Simulation summary

B2GP-PLYP-D3(BJ)//ωB97X-D3(BJ) predicts that the gas-phase dissociative ionization e⁻ + Sc(OH)(OiPr)2 → Sc(OH)(OiPr) + OiPr⁺ (rearranged) + 2 e⁻ (remark: not checked against measurements) has a thermochemical threshold at 0 K of 10.65 eV. CCSD(T)//ωB97X-D3(BJ) predicts that the gas-phase dissociative ionization of the BCl₃–pyridine complex to BCl₃⁺, free neutral pyridine and 2 electrons (py: pyridine) (remark: not checked against measurements) has a thermochemical threshold at 0 K of 12.72 eV. r2SCAN-D4//ωB97X-D3(BJ) predicts that the gas-phase dissociative ionization e⁻ + ZrCl(NMe2) → ZrCl + NMe2⁺ (rearranged) + 2 e⁻ (remark: not checked against measurements; a ground state's spin is unsure) has a thermochemical threshold at 0 K of 9.82 eV. CCSD(T)//ωB97X-D3(BJ) predicts that the gas-phase ion-pair formation e⁻ + ZnMe(OAc) → Zn(OAc)⁺ + CH3⁻ + e⁻ (remark: not checked against measurements) has a thermochemical threshold at 0 K of 11.08 eV. r2SCAN-D4//ωB97X-D3(BJ) predicts that the gas-phase dissociative electron attachment e⁻ + Co(EtCp)F → CoF + EtCp⁻ (remark: not checked against measurements; a ground state's spin is unsure) has a thermochemical threshold at 0 K of 1.96 eV. B2GP-PLYP-D3(BJ)//ωB97X-D3(BJ) predicts that the gas-phase dissociative ionization e⁻ + Mo(C2Me2)(CO)5 → Mo(CO)5 + MeC≡CMe⁺ + 2 e⁻ (C2Me2: 2-butyne) (remark: not checked against measurements) has a thermochemical threshold at 0 K of 10.57 eV. r2SCAN-D4//ωB97X-D3(BJ) predicts that loss of neutral AsH₂ on electron ionization of gaseous AsH₂(NiPr₂) to leave a rearranged NiPr₂⁺ cation and 2 free electrons (remark: not checked against measurements) has a thermochemical threshold at 0 K of 6.64 eV. ωB97M-V//ωB97X-D3(BJ) predicts that the gas-phase dissociative ionization e⁻ + Ni(allyl)(hfac) → Ni(hfac)⁺ + allyl + 2 e⁻ (hfac: hexafluoroacetylacetonato) (remark: not checked against measurements) has a thermochemical threshold at 0 K of 10.77 eV. ωB97M-V//ωB97X-D3(BJ) predicts that the gas-phase dissociative ionization e⁻ + Ir(iPr-amd)(C2H4) → Ir(C2H4)⁺ + iPr-amd + 2 e⁻ (iPr-amd: N,N'-diisopropylacetamidinato) (remark: not checked against measurements) has a thermochemical threshold at 0 K of 11.18 eV. B2GP-PLYP-D3(BJ)//ωB97X-D3(BJ) gives the gas-phase dissociative ionization e⁻ + ScPhCl2 → ScCl2⁺ + Ph + 2 e⁻ (remark: not checked against measurements) a thermochemical threshold at 0 K of 10.71 eV. ωB97M-V//ωB97X-D3(BJ) predicts that the gas-phase dissociative electron attachment e⁻ + AsMe2(tBu) → AsMe2⁻ + tBu (remark: not checked against measurements) has a thermochemical threshold at 0 K of 1.79 eV. PBE0-D3(BJ)//ωB97X-D3(BJ) gives the gas-phase dissociative electron attachment e⁻ + MgCp(SiH3) → Mg(SiH3)⁻ + Cp (remark: not checked against measurements) a thermochemical threshold at 0 K of 2.32 eV.